Simulation summary

| Formula | Space group | System | Theory | Remark | Result |
|---|---|---|---|---|---|
| CoAu7 | Fm-3m | - | PET-OMat-S (machine-learned potential) | not the ground state | mean atomic volume 17 Å³ per atom |
| SrIr2P2 | I4/mmm | uniaxial strain ∥ [110]: +3% | DFT-HSE06 | - | mean atomic volume 19 Å³ per atom |
| RbCuMgS2 | Cmme | - | AM05 | - | mean atomic volume 24 Å³ per atom |
| C4SeS5 | Pc | at 2 GPa | r2SCAN+D3(BJ) | - | mean atomic volume 17 Å³ per atom |
| BaScCuS3 | Cmcm | - | PET-MAD-S 1.6 (machine-learned potential) | - | formation energy per atom -1.9 eV atom⁻¹ |
| WIrCo2 | Cmcm | (010)-plane biaxial strain: +1.6%, cell clamped out of plane | PBEsol+DMFT | - | theoretical energy gap 0.0 eV |
| InScB2N4 | P3m1 | - | DFT-PBEsol | - | lowest zone-centre optic mode frequency (negative when imaginary) -57.23 cm^-1; onset of the high-absorption region (α ≥ 10/μm) 2.774 eV; reflectance (589 nm) 24.53 %; n(589 nm) 2.960; imaginary refractive index (589 nm) 0.079; n(193 nm) 2.370 |
| Mg2Ni10As3P | C2 | (010) in-plane biaxial strain of +1.5% | DFT-r2SCAN | - | length of lattice vector a 7.561 angstrom; lattice constant b 8.813 angstrom; c-axis length 7.113 angstrom; volumetric mass density 7.080 g cm⁻³; average nearest-neighbor distance ⟨d_NN⟩ 2.303 angstrom; distance from nickel to the closest atom in its first coordination shell 2.178 angstrom |
| CaMg2S3 | C2/m | - | DFT-PBEsol | - | length of lattice vector a 6.542 angstrom; lattice constant b 11.33 angstrom; c-axis length 6.532 angstrom; volumetric mass density 2.689 g cm⁻³; average nearest-neighbor distance ⟨d_NN⟩ 2.615 angstrom; β angle of the conventional unit cell 109.4 degrees |
| LaCdPO | R-3m | - | DFT-HSE06 | - | theoretical direct gap E_g,dir 2.219 eV; direction-averaged hole mass m_h (harmonic mean) 0.430 m_0 |
| Y5Mo2O12 | C2/m | ε = +3% along [100], all other strain components zero | DFT-r2SCAN | - | highest spin magnetic moment among all atomic sites 0.341 μB; E(ε) − E(0) 10.28 meV per atom; σ (uniaxial, tension positive) 8.527 GPa |
| VAlO3 | P63/mmc | - | MACE-MPA-0 (machine-learned potential) | - | elastic stiffness coefficient c44 108.1 GPa; polycrystalline Poisson's ratio ν (Hill average) 0.308; longitudinal sound velocity v_l (polycrystalline) 8.339 km/s; transverse elastic wave velocity in the polycrystal 4.388 km/s; Debye temperature from elastic constants 677.6 K |